Calculated properties

## trigonal S7 Se1 Sn1 W3 (P3m1, trigonal)
LDA results
DOS within ~0.4 eV of E_F: 0.090 states/eV per atom

## Hf3CN2 (Fmmm)
r2SCAN+rVV10 results
DOS within ~0.4 eV of E_F: 0.210 states/eV per atom